Task: estimate the rev-vdW-DF2 result for SiHCl2 adsorbed on Si-terminated tetragonal WSi2(112) precovered with 9.6 CO per nm² (1.24 nm² cell) (remark: the surface itself rearranges; the layer rearranges into a lower form than its reference; the layer has a lower arrangement that the search missed; the search may have missed a lower arrangement of the layer; may include a further rebuilding of the surface; the layer is metastable).
Answer: net Bader charge on the adsorbate 0.09 e, work function change on adsorption 0.06 eV and highest harmonic wavenumber of the adsorbate 2229 cm-1

Q: What does rev-vdW-DF2 give for SiH<sub>2</sub>CH<sub>3</sub> adsorbed on silicon-terminated RhSi(011) with the MnP structure (lattice axes b < a < c) and a precoverage of 12.6 Si per nm² (lateral cell area: 1.58 nm²) (remark: the search may have missed a lower arrangement of the layer)?
A: The net Bader charge on the adsorbate is 0.16 e, the work function change on adsorption is -0.16 eV and the highest harmonic wavenumber of the adsorbate is 3020 cm-1.